When a periodically ordered alloy containing 1 Zn_Al per 8 Al lattice sites in aluminium nitride (space group P6₃mc) (wurtzite, charge-neutral Al₇ZnN₈ supercell, space group P3m1, uniaxial tension along [0001], other stress components relaxed) is calculated with HSE06 on r2SCAN geometries (remark: not checked against measurements; earlier instabilities weren't tested), the ideal tensile strength (ITS) estimate at the critical strain from r2SCAN is 40.2 GPa.
When a periodically ordered alloy containing 1 Al_Ga per 6 Ga lattice sites in gallium mononitride (space group P6₃mc) (wurtzite, charge-neutral Ga₅AlN₆ supercell, space group P31m, uniaxial tension along [0001], other stress components relaxed) is calculated with HSE06 on r2SCAN geometries (remark: not checked against measurements; earlier instabilities weren't tested), the ideal tensile strength (ITS) estimate at the critical strain from r2SCAN is 36.1 GPa.
We ran r2SCAN meta-GGA on aluminum(III) oxide (space group R-3c) (corundum prototype, [2-1-13] tensile test, uniaxial stress state) (remark: this method missed its lab check) and found that its ideal strength in tension (first peak of the true stress vs. strain curve) is 26.9 GPa and its ideal strength to Young's modulus ratio is 0.062.
We ran HSE06 on r2SCAN geometries on a periodically ordered alloy containing 1 Ge_Si per 2 Si lattice sites in elemental silicon (space group Fd-3m) (charge-neutral SiGe cell with F-43m symmetry, under [111] uniaxial tensile stress, remaining stresses zero) (remark: not checked against measurements; earlier instabilities weren't tested) and found that its ideal tensile strength (ITS) estimate at the critical strain from r2SCAN is 18.9 GPa.
We ran RPBE on platinum dialuminide (space group Fm-3m) (fluorite lattice, pulled along [110], free to deform laterally and in shear) (remark: the same calculation in r2SCAN missed its lab check; in r2SCAN an instability sets in before the peak) and found that its ideal strength in tension (first peak of the true stress vs. strain curve) is 21.0 GPa.
When the Σ3 (111)[1-10] symmetric tilt grain boundary in bcc W (mode I loading normal to the GB, 0 K, lateral lattice clamped, bicrystal with 30 sites, narrowest span 4.5 Å, interboundary distance 14 Å, 450 eV cutoff) is calculated with GGA-PBEsol (remark: not checked against measurements; usually a few % past an instability), the peak normal stress σ_max in an ab initio tensile test is 47.1 GPa.
When SiO2 (space group P3121) (α-quartz structure, in tension along [10-11], other stresses relaxed) is calculated with HSE06 on r2SCAN geometries (remark: the same calculation in r2SCAN missed its lab check; the indices depend on the axes' setting, which may be turned 180° about c from the usual one), the ideal tensile strength (ITS) estimate at the critical strain from r2SCAN is 51.4 GPa.
When tungsten silicide (space group I4/mmm) (C11b, tension ∥ [110], all other σ_ij = 0) is calculated with RPBE (remark: the same calculation in r2SCAN missed its lab check; in r2SCAN an instability sets in before the peak), the ideal strength in tension (first peak of the true stress vs. strain curve) is 39.2 GPa.
We ran GGA-PBEsol on elemental tantalum (space group Im-3m) (uniaxial tension along [100] superimposed on a constant hydrostatic pressure of 4 GPa, other stress components relaxed, stress and strain relative to the hydrostatic state) (remark: not checked against measurements) and found that its ideal strength in tension (first peak of the true stress vs. strain curve) is 16.2 GPa and its nominal tensile strain at the stress maximum is 16.6 %.
When TaN (space group P-6m2) (WC-type structure, under a constant hydrostatic tension of 2 GPa, in tension along [0001], other stresses relaxed, stress and strain counted from the hydrostatic state) is calculated with RPBE (remark: not checked against measurements; in r2SCAN an instability sets in before the peak), the ideal strength in tension (first peak of the true stress vs. strain curve) is 102.1 GPa and the nominal tensile strain at the stress maximum is 30 %.
When an ordered alloy with Sn on 1 of 16 C sites in C (space group Fd-3m) (neutral C15Sn cell of symmetry F-43m, in tension along [111], other stresses relaxed) is calculated with HSE06 on r2SCAN geometries (remark: not checked against measurements; earlier instabilities weren't tested), the ideal tensile strength (ITS) estimate at the critical strain from r2SCAN is 23.1 GPa.
We ran GGA-PBEsol on Pd₂Al₃ (space group P-3m1) (D513 structure, in tension along [0001], other stresses relaxed) (remark: the same calculation in r2SCAN missed its lab check) and found that its ideal strength in tension (first peak of the true stress vs. strain curve) is 16.0 GPa.